Calculated properties

We ran r²SCAN shifted to the HSE06 gap on KTlHgF₆ (space group P312) and found that its onset of direct absorption at 1 per μm is 4.76 eV, its theoretical onset above band gap is 0.60 eV, its onset of direct absorption at 10 per μm is 6.00 eV, its direct absorption at 589 nm is 0.00 per μm and its efficiency of an ideal solar cell 0.5 μm thick by direct absorption is 0.0 %.